Computed values

- LiCaN (P4/nmm): r2SCAN meta-GGA mass per unit volume 2.84 g/cm³, cohesive energy of the solid 3.52 eV atom⁻¹
- monoclinic YNI (No. 14): r2SCAN+rVV10 mass per unit volume 5.28 g/cm³, cohesive energy of the solid 5.08 eV atom⁻¹